First-principles data

bare β-Si3N4(10-10), Br atom (bonded to H, and to Si of the surface) of intact adsorbed HBr, coverage 0.76 per nm² by r2SCAN on r2SCAN+rVV10 geometries (remark: at best metastable, as a reacted form is lower) => Bader atomic charge q(Br) in the electronic ground state -0.17 e
Ru(0001)-(2×2) with 0.25 ML of O in hcp sites, Br atom (in Br3Ti; bonded to Ti, and to 3 Ru of the surface) of reacted TiBr4 (split into Br3Ti (on O and Ru) and Br (on Ru)), coverage 0.99 per nm² by r2SCAN on r2SCAN+rVV10 geometries (remark: other products may be lower) => Bader atomic charge q(Br) in the electronic ground state -0.40 e, Q_Bader of Br (final state, incl. core-hole charge) 0.01 e, Bader electrons gained by the adsorbate upon core-hole creation (overestimates the charge transfer) 0.70